{"formula": "Al2SeS", "sg": "Pmn21", "xc": "GGA-PBEsol", "total (electronic + ionic) dielectric constant": 9.4}
{"formula": "silver zinc aluminum sulfide (AgZnAlS3)", "sg": "Cm", "xc": "GGA-PBEsol", "total (electronic + ionic) dielectric constant": 8.8}